Simulation summary

- CuAg5 (Cmmm), +1.5% biaxial strain in the (001) plane: r²SCAN (remark: doubtful: the k-mesh, or the interpolation on it, may be too coarse) DOS within ~0.2 eV of EF 0.273 states/eV per atom
- KSc2I6 (P-31m): rSCAN DOS within ~0.2 eV of EF 1.240 states/eV per atom
- YIr2B2 (Fddd, orthorhombic): HISS+SOC DOS within ~0.2 eV of EF 0.303 states/eV per atom
- Sr2Pt3LiBi4 (P-4m2, tetragonal): WC DOS within ~0.2 eV of EF 0.387 states/eV per atom